clean monoclinic HfO2(001) surface, surface Hf atom (bonded to 4 O, and to Cl of the adsorbate; 0.8 Å below the adsorbate-free surface's top heavy atom) beside intact adsorbed AlMe2Cl, coverage 0.95 per nm² / PBEsol ΔSCF on r2SCAN+rVV10 geometries (remark: its lab check passed, but had no case like this; the surface is metastable, as it has a lower form; its calibration, in a metal, may not carry over; a bond of the surface opens; less sure for a transition metal in a compound) / core-level Hf 4f7/2 binding energy (from the vacuum level of the adsorbate-free surface, calibrated to one measured line): 21.79 eV